DFT results

TiNiRh2 (space group P63/mmc) / r2SCAN / bulk modulus: 231 GPa